Calculated properties

Crystal, Symmetry, Case, Theory, Remark, Mean outward shift of the defect site's first shell of neighbours [Å], Largest shift of a host atom [Å]
Sc1 Se7 Y4, #8, "point defect V_{Se}[0] (site 4 of 7), 36 atoms per supercell", r²SCAN, -, 0.066, 0.114
Mn12Ge5, R32, "neutral Mn-on-Ge antisite (10-fold site), 34-atom cell", r²SCAN, -, 0.008, 0.121
Co2AuS4, I41/amd, "neutral Au vacancy, 28-atom cell", r²SCAN, -, -0.050, 0.051
Si8 Ti5 W3, #25, "point defect V_{Si}[0] (site 3 of 4), 32 atoms per supercell", r²SCAN, -, -0.015, 0.301
Li1 Lu1 Te2, #164, "point defect V_{Li}[0], 36 atoms per supercell", r²SCAN, -, 0.002, 0.079
In2 Pd1 Rh1, #123, "point defect Pd_{In}[0], 32 atoms per supercell", r²SCAN, -, -0.009, 0.153
Cd1 Pb1 Se8 Zn6, #111, "point defect V_{Se}[0] (4-fold site), 32 atoms per supercell", r²SCAN, -, -0.168, 1.098
Li1 Lu1 Ni1 Sn1, #216, "point defect V_{Li}[0], 32 atoms per supercell", r²SCAN, -, -0.072, 0.159
Au2 Ru1 Zr1, #123, "point defect Zr_{Ru}[0], 32 atoms per supercell", r²SCAN, -, 0.053, 0.155
B5 Ga2 P6 Sb1, #160, "point defect Sb_{Ga}[0] (3-fold site), 42 atoms per supercell", r²SCAN, -, 0.123, 0.515
Ag1 F3, #204, "point defect V_{F}[0], 32 atoms per supercell", r²SCAN, -, -0.035, 0.248
Ga1 Pt6 Ti1, #123, "point defect V_{Pt}[0] (next to 8 Pt and 4 Ti), 32 atoms per supercell", r²SCAN, -, -0.067, 0.071
Mo1 N3 Ta2, #187, "point defect V_{Mo}[0], 24 atoms per supercell", r²SCAN, -, 0.050, 0.101
Al4 Ga2 P3 Sb3, #6, "point defect Al_{Sb}[0] (next to 4 Al), 48 atoms per supercell", r²SCAN, -, -0.108, 0.276
Al4 Ga1 In1 P6, #156, "point defect V_{Al}[0] (site 2 of 4), 36 atoms per supercell", r²SCAN, -, 0.028, 0.037
Zr4AlC3, P63/mmc, "neutral C-on-Al antisite, 48-atom cell", r²SCAN, -, -0.037, 0.326
Ca2Al3Si4, P21, "neutral Al vacancy (7-fold site), 36-atom cell", r²SCAN, -, -0.004, 0.110
Ge1 O8 Ti1 Zr2, #1, "point defect V_{O}[0] (site 4 of 4), 36 atoms per supercell", HSE06, -, 0.014, 0.102
Co1 Ni1 Si2 Ti2, #26, "point defect Ni_{Ti}[0] (next to 4 Co, 2 Ni and 5 Si), 24 atoms per supercell", r²SCAN, -, -0.028, 0.084
Al1 Ca2 Ge4 Pt3, #115, "point defect V_{Pt}[0] (8-fold site), 30 atoms per supercell", r²SCAN, -, 0.024, 0.133
O4 Sc1 Ta1, #10, "point defect V_{Ta}[0], 24 atoms per supercell", r2SCAN+D3(BJ), "doubtful: the cell, or its vacuum, may be too small for this result", 0.458, 1.123
Bi1 Cs4 Cu2 Sb1, #38, "point defect V_{Sb}[0], 32 atoms per supercell", r²SCAN, -, -0.288, 0.533
Ag1 Ga4 Zn7, #164, "point defect V_{Ag}[0], 48 atoms per supercell", r²SCAN, -, -0.039, 0.079
Ni1 Rh4 Sb3 Sr2, #115, "point defect Sr_{Rh}[0] (site 3 of 3), 30 atoms per supercell", r²SCAN, -, 0.472, 0.725